Computed values

At the DFT (PBEsol) level, CaAg$_4$P$_2$ (Cmmm) (remark: without LO-TO splitting) shows a maximum zone-center phonon frequency (no LO-TO splitting) of 399 cm⁻¹.
At the DFT (r2SCAN) level, Ca$_6$S$_5$Se (C2/m) (at a pressure of 4 GPa) shows a lattice parameter a of 6.889 Å, a unit-cell edge length b of 11.93 Å, a lattice parameter c of 6.888 Å, a density of 2.986 g/cc, a ⟨d$_{NN}$⟩ of 2.785 Å and a smallest first-neighbour distance of selenium of 2.856 Å.